Formula & Symmetry & Case & Method & Remark & Result & lab value \\
\hline
ZnSiPSb & I212121 & - & LDA & - & reciprocal of the direction-averaged inverse hole effective mass 0.172 mₑ; G_VRH 43.54 GPa; VRH-averaged elastic modulus E 109.4 GPa; maximum zone-centre phonon frequency ω_max of the modelled cell 429.1 1/cm; Poisson's ratio from the Hill-averaged bulk and shear moduli 0.256; polycrystalline longitudinal elastic wave velocity vl 5.356 km/s & - \\
Si₅C₃Ge₂ & I4̄m2 & +1.6% (001) biaxial strain & r2SCAN & without LO-TO splitting & highest optical phonon frequency at Γ 702 1/cm & - \\
Sn₂PtS₃Se₃ & P3m1 & +2.4% strain applied along the [0001] axis & r²SCAN+rVV10 & - & calculated minimum direct band gap 1.402 eV & - \\
tin sulfide (SnS₂) & Fd3̄m & -3.6% strain applied along the [001] axis & HSE06 & - & calculated bandgap energy 1.96 eV & unstrained SnS2 (CdI2 type, P-3m1): band gap 2.21 eV (single crystal, 300 K, indirect, allowed transitions, optical absorption) \\